DFT results

HSE12 gives oxygen at the hydrogen position in a sheet of LuHCl (substitution level 1/8) (remark: doubtful) a WF of 3.79 eV.
GGA-PBEsol gives a (101) film of EuRu2As2 (about 8 Å thick, with Sb for the outermost As) a WF of 4.58 eV.
GGA-PBEsol predicts that the (001) surface plane of Ni3Cu4 (C2/m, #12) (15.6 Å slab) has a WF of 4.53 eV.
HSE predicts that the (100) surface of Ir8Rh (I4/mmm) (16.2 Å film) has a WF of 4.80 eV.
GGA-PBEsol gives a (10-11) surface slab of Zn4Al (roughly 10 Å in thickness, a {733} face of the cubic parent, outermost zinc substituted with lithium) a WF of 3.52 eV.
HISS predicts that the (11-20) surface plane of MnFe2Ni (R-3m, #166) (3.6 Å slab) (remark: doubtful) has a WF of 3.69 eV.
r2SCAN+SOC gives the (100) surface plane of BaRuIrAs2 (I-4m2, #119) (8.2 Å slab) a WF of 3.87 eV.
r2SCAN+SOC gives the (001) surface plane of Ag4Zn2Ga5 (C2/m, #12) (18.9 Å slab) a WF of 4.41 eV.
HSE predicts that the (010) surface plane of Ti3Se4 (C2/m, #12) (6.9 Å slab) has a WF of 4.87 eV.
r²SCAN predicts that the (100) surface plane of MnFe2Ni3 (C2/m, #12) (11.1 Å slab) has a WF of 4.11 eV.
r2SCAN+rVV10+SOC predicts that the (001) surface plane of Pd6Al5 (Immm, #71) (6.4 Å slab) has a WF of 4.84 eV.
HSE predicts that the (11-20) surface of BaSrPtSi (R3m) (4.3 Å film) has a WF of 2.64 eV.
HSE gives the (001) surface plane of Nb6Mo5Al (Immm, #71) (6.8 Å slab) a WF of 4.92 eV.
HSE gives the (001) surface of Sr4RhAg (C2/c) (11.5 Å film) a WF of 2.47 eV.
WC predicts that the (110) surface plane of ordered Hf0.5Zr0.5Ag (P4mm, #99) (7.3 Å slab) has a WF of 3.89 eV.
GGA-PBEsol gives the (10-11) surface of Ba6Sr8Ca (R-3) (8.6 Å film) a WF of 2.39 eV.
vdW-DF-cx predicts that the (100) surface plane of BaRhIrSn2 (P4/nmm, #129) (9.2 Å slab) has a WF of 3.29 eV.
HSE gives the (101) surface plane of Co3Si (I4/mcm, #140) (4.0 Å slab) (remark: doubtful) a WF of 4.57 eV.
GGA-PBEsol gives the (100) surface plane of Hf4AlP (I422, #97) (13.1 Å slab) a WF of 3.28 eV.
rev-vdW-DF2 predicts that the (010) surface plane of Sc2TiRu3Si3 (Amm2, #38) (11.6 Å slab) has a WF of 4.04 eV.
HISS+SOC predicts that a (010) film of Sc6Zn5Sn (about 7 Å thick ({110} on the underlying cubic axes), with Lu for the outermost Sc) has a WF of 3.68 eV.
SCAN+rVV10 predicts that a (110) film of CaYIr (about 7 Å thick, with Sr for the outermost Ca) has a WF of 2.81 eV.
r²SCAN predicts that the (11-20) surface plane of Nb2CN (P63/mmc, #194) (7.8 Å slab) has a WF of 3.58 eV.
optB88-vdW predicts that the (010) surface plane of Ti2VSi2Ge (Cmmm, #65) (8.6 Å slab) has a WF of 3.72 eV.